Task: estimate the DFT-PBE result for matlockite (ClFPb) (biaxially strained by -1.5% in the (001) plane) (remark: doubtful).
Answer: hole effective mass (harmonic mean over directions) 0.966 m_0

Task: estimate the DFT-PBEsol result for a free-standing 2D crystal of S$_3$Se$_3$Sn$_2$Zr (in the TiSn$_2$S$_3$Se$_3$ lattice) (remark: doubtful).
Answer: ionization energy 5.88 eV

Task: estimate the DFT-r2SCAN result for NbZr (space group Cmmm).
Answer: atomic volume 20.2 Å³/atom

Task: estimate the WC result for CaGaLi (space group P-6m2).
Answer: formation energy per atom -0.30 eV/atom

Task: estimate the DFT-PBE result for As$_5$Ga$_6$P (space group Cm).
Answer: computed E$_g$ 0.37 eV

Task: estimate the PBE0 result for In2Ga2Sb3P (space group R3m).
Answer: computed direct gap E$_g$,dir 0.503 eV

Task: estimate the BLYP result for As$_2$TiZr (space group P-6m2) (ordered P-6m2 structure with 27% unlike-atom pairs).
Answer: DOS within ~0.4 eV of E$_F$ 0.547 states/eV per atom

Q: What does DFT-PBE give for Mg2Zn3STe4 (space group Cm)?
A: The formation energy per atom is -0.69 eV/atom.

Q: What does revTPSS give for Pb4SnTe5 (space group I4/mmm)?
A: The m$_e$* is 0.13 m_0.

Q: What does DFT-PBEsol give for TaCrN2 (space group P-6m2) (on the lattice of TaVN2)?
A: The computed E$_g$ is 0.00 eV.

Q: What does DFT-PBE give for AlC$_2$MgTi$_6$ (space group P4/mmm)?
A: The DOS within ~0.2 eV of E$_F$ is 0.578 states/eV per atom.

Q: What does DFT-PBE give for a free-standing 2D crystal of InS$_3$Sb (in the BiSbS$_3$ lattice)?
A: The electron affinity χ is 4.63 eV.